First-principles data

GeHf2O6 in No. 5 was studied in MACE-MPA-0+D3(BJ) (machine-learned potential), where its volume equals 16.9 Å³/atom.
HgZn2PAs in No. 99 was studied in PBE+D3(BJ), where its density equals 6.968 g/cm³ and its mean distance to the nearest neighbour equals 2.510 Å.
Within r²SCAN+D3(BJ), Li2PdO2 in Immm (+3% biaxial strain in the (100) plane, other dimensions held) is found to have a mean electronic relative permittivity of 4.774.
Y2GeSiO7 in No. 8 (-1.5% uniaxial deformation along [001]) was studied in DFT (PBE), where its calculated band gap equals 4.38 eV.